DFT results

| Compound | Theory | Remark | Energy relative to bcc [meV atom⁻¹] |
|---|---|---|---|
| face-centered cubic Mo | GGA-PBEsol | doubtful: it includes the strain energy of another functional's geometry | 441.9 |